Simulation summary

Calculations on IrNiCuAl [P4mm, No. 99] with DFT (PBEsol) (remark: doubtful) yield a unit-cell edge length c of 5.759 Å.